Computed values

CsRbCd2SbAs (space group Amm2) by DFT (r2SCAN) => energy relative to the Imm2 order -3.649 meV/atom
Na3BrI2 (space group P1), Cm order with 56% unlike pairs by PET-OMat-S (machine-learned potential) => energy relative to the Imm2 order 0.000 meV/atom